Calculated properties

ordered CuIn0.5Al0.5S2 (001) (I-42m), outermost layer half a plane of Cu, subsurface 2 S, from the bulk band edges by HSE06 => electron affinity χ 3.78 eV
Sr2P4O12·6H2O (100) (P-1), outermost layer Sr, subsurface O, from the bulk band edges by r²SCAN => electron affinity χ 0.92 eV
bismuth disulfide (101) (P2_1), outermost layer S, subsurface Bi, from the bulk band edges by HSE06 => electron affinity χ 4.15 eV
ordered AgAlTe1.5S0.5 (11-1) (C2), outermost layer AgAlTe, subsurface S, from the bulk band edges by r2SCAN+rVV10 => electron affinity χ 3.76 eV
BaNi2V2O8 (R-3), (01-12) surface, ending in O over Ni, from the bulk band edges by HSE06 => electron affinity χ 3.25 eV
Ag2In2Te3S (C2), (20-1) surface, ending in Ag over S, from the bulk band edges by HSE06 => electron affinity χ 4.63 eV
AgNbO(SeO3)2 (100) (Cmcm), outermost layer Se, subsurface O, from the bulk band edges by r2SCAN+rVV10 => electron affinity χ 3.27 eV
B2S2O9 (001) (C2), outermost layer O, subsurface SO, from the bulk band edges by r2SCAN+rVV10 => electron affinity χ 2.16 eV
InS (I4/mmm), (110) surface, ending in InS over InS, from the bulk band edges by r²SCAN => electron affinity χ 4.44 eV
Cu3V2O9(O2) (C2/m), (001) surface, ending in half a plane of O over 2 O, V and O, from the bulk band edges by r²SCAN => electron affinity χ 7.01 eV
lanarkite-type dilead molybdate (100), outermost layer O, subsurface Mo, from the bulk band edges by r²SCAN => electron affinity χ 4.44 eV
CdBeS2 (I-42d), (110) surface, ending in S over CdBe, from the bulk band edges by r²SCAN => electron affinity χ 3.42 eV